{"compound": "ordered Sn0.5Ge2.5Nb2", "space_group": "R3m, #160", "method": "DFT (r2SCAN)", "lowest optical phonon at the zone centre (negative if imaginary) [cm⁻¹]": 13.03}
{"compound": "ZnAsS3", "space_group": "C2/m, #12", "system": "(001) in-plane biaxial strain of +1%", "method": "PET-MAD-S 1.6+D3(BJ) (machine-learned potential)", "lowest optical phonon at the zone centre (negative if imaginary) [cm⁻¹]": 51.60}
{"compound": "AgSn2", "space_group": "Fm-3m, #225", "system": "(111) in-plane biaxial strain of -0.8%", "method": "hybrid DFT (HSE06)", "lowest optical phonon at the zone centre (negative if imaginary) [cm⁻¹]": 79.65}
{"compound": "In2AgSn2", "space_group": "P3m1, #156", "method": "PET-OMat-S (machine-learned potential)", "remark": "doubtful: it relaxed to a cell whose proportions differ from the given one's by over 8%", "lowest optical phonon at the zone centre (negative if imaginary) [cm⁻¹]": 44.72}
{"compound": "MoRu5", "space_group": "P-62m, #189", "method": "DFT (r2SCAN)", "lowest optical phonon at the zone centre (negative if imaginary) [cm⁻¹]": 162.7}
{"compound": "ordered Hg0.25Zn0.75Se0.25Te0.75", "space_group": "Pmm2, #25", "method": "SevenNet-l3i5 (machine-learned potential)", "lowest optical phonon at the zone centre (negative if imaginary) [cm⁻¹]": 26.49}
{"compound": "ordered Ga0.25Al0.75Sb0.25As0.75", "space_group": "R3m, #160", "system": "uniaxial [1-100] strain of -3.6%, laterally clamped", "method": "DFT (PBEsol)", "lowest optical phonon at the zone centre (negative if imaginary) [cm⁻¹]": 39.85}
{"compound": "NbCdGa2", "space_group": "P4/mmm, #123", "method": "DFT (r2SCAN)", "lowest optical phonon at the zone centre (negative if imaginary) [cm⁻¹]": 118.2}
{"compound": "KLuO2", "space_group": "R-3m, #166", "method": "DFT (r2SCAN)", "lowest optical phonon at the zone centre (negative if imaginary) [cm⁻¹]": 104.2, "mean electronic relative permittivity": 3.427, "long-wavelength refractive index (mean over directions)": 1.851, "birefringence (extraordinary less ordinary index)": -0.142}
{"compound": "BeCu2SiTe4", "space_group": "I-4, #82", "method": "PET-OMat-S (machine-learned potential)", "lowest optical phonon at the zone centre (negative if imaginary) [cm⁻¹]": 56.68, "mean lattice thermal conductivity at 300 K [W/(m K)]": 8.700, "lattice thermal conductivity across the c axis at 300 K [W/(m K)]": 8.601, "lattice thermal conductivity along the c axis at 300 K [W/(m K)]": 8.899, "mean lattice thermal conductivity at 300 K with a single isotope of each element [W/(m K)]": 8.941}
{"compound": "ZrSnTe4", "space_group": "P3m1, #156", "method": "rVV10", "lowest optical phonon at the zone centre (negative if imaginary) [cm⁻¹]": 15.10}
{"compound": "B2S3", "space_group": "Cmc21, #36", "system": "uniaxial [100] strain of +1%, laterally clamped", "method": "r²SCAN+D3(BJ)", "lowest optical phonon at the zone centre (negative if imaginary) [cm⁻¹]": 162.5, "mean electronic relative permittivity": 6.733, "long-wavelength refractive index (mean over directions)": 2.595}
{"compound": "RbBiIn2Cl6", "space_group": "R3, #146", "method": "hybrid DFT (HSE06)", "lowest optical phonon at the zone centre (negative if imaginary) [cm⁻¹]": 33.80}
{"compound": "FeB-type TiSi", "space_group": "Pnma", "system": "+1% biaxial strain in the (001) plane", "method": "SevenNet-l3i5 (machine-learned potential)", "lowest optical phonon at the zone centre (negative if imaginary) [cm⁻¹]": 157.8}
{"compound": "NaKPdC2", "space_group": "P3m1, #156", "method": "sX-LDA", "lowest optical phonon at the zone centre (negative if imaginary) [cm⁻¹]": 68.47}
{"compound": "ordered ScTlS0.5Se1.5", "space_group": "P3m1, #156", "method": "DFT (PBEsol)", "lowest optical phonon at the zone centre (negative if imaginary) [cm⁻¹]": 35.28}
{"compound": "BeCdGe2As4", "space_group": "I-4, #82", "method": "PET-OMat-S (machine-learned potential)", "lowest optical phonon at the zone centre (negative if imaginary) [cm⁻¹]": 65.01}
{"compound": "VAu", "space_group": "Pmma", "method": "hybrid DFT (HSE06)", "lowest optical phonon at the zone centre (negative if imaginary) [cm⁻¹]": 64.92}
{"compound": "Y2NiN2", "space_group": "I4/mmm", "method": "DFT (PBEsol)", "lowest optical phonon at the zone centre (negative if imaginary) [cm⁻¹]": 155.6}
{"compound": "Mo3RuCN3", "space_group": "Pm, #6", "method": "SevenNet-0 (machine-learned potential)", "lowest optical phonon at the zone centre (negative if imaginary) [cm⁻¹]": 61.16}
{"compound": "ordered Hg0.2Cd0.8Se0.2Te0.8", "space_group": "R3m, #160", "method": "DFT (r2SCAN)", "lowest optical phonon at the zone centre (negative if imaginary) [cm⁻¹]": 17.86}
{"compound": "AgF", "space_group": "P63/mmc", "system": "+1.2% biaxial strain in the (0001) plane", "method": "hybrid DFT (HSE06)", "remark": "doubtful: it relaxed to a cell whose proportions differ from the given one's by over 8%", "lowest optical phonon at the zone centre (negative if imaginary) [cm⁻¹]": 59.23}
{"compound": "Y3LuCo4", "space_group": "Cm, #8", "system": "at 7.5 gigapascals", "method": "DFT (PBEsol)", "lowest optical phonon at the zone centre (negative if imaginary) [cm⁻¹]": 90.06}
{"compound": "SrIn5", "space_group": "P6/mmm, #191", "method": "hybrid DFT (HSE06)", "lowest optical phonon at the zone centre (negative if imaginary) [cm⁻¹]": 39.17}
{"compound": "Rb4AuI3", "space_group": "Cmmm, #65", "method": "DFT (r2SCAN)", "lowest optical phonon at the zone centre (negative if imaginary) [cm⁻¹]": 22.67, "mean electronic relative permittivity": 2.835, "long-wavelength refractive index (mean over directions)": 1.684}
{"compound": "AgPtCuAl", "space_group": "Pmmm, #47", "method": "DFT (PBEsol)", "lowest optical phonon at the zone centre (negative if imaginary) [cm⁻¹]": 89.12}
{"compound": "SiF4", "space_group": "I-43m", "method": "PET-OMat-S+D3(BJ) (machine-learned potential)", "lowest optical phonon at the zone centre (negative if imaginary) [cm⁻¹]": 104.0}
{"compound": "Mg2Y2LuIn", "space_group": "P-3m1, #164", "system": "+1.5% (0001) biaxial strain, out-of-plane dimension fixed", "method": "DFT (PBEsol)", "lowest optical phonon at the zone centre (negative if imaginary) [cm⁻¹]": 72.65}
{"compound": "FePb2", "space_group": "P42/mnm", "method": "DFT (PBEsol)", "remark": "not the ground state", "lowest optical phonon at the zone centre (negative if imaginary) [cm⁻¹]": 20.95}
{"compound": "Cd2Hg4STe5", "space_group": "P3m1, #156", "method": "Stillinger-Weber (force field)", "lowest optical phonon at the zone centre (negative if imaginary) [cm⁻¹]": 20.64}
{"compound": "SrMgScPt2", "space_group": "I-4m2, #119", "method": "hybrid DFT (HSE06)", "lowest optical phonon at the zone centre (negative if imaginary) [cm⁻¹]": 89.53}
{"compound": "Ag2CdSiSeTe3", "space_group": "Cm, #8", "system": "-3.6% (100) biaxial strain, out-of-plane dimension fixed", "method": "HISS", "lowest optical phonon at the zone centre (negative if imaginary) [cm⁻¹]": 25.10}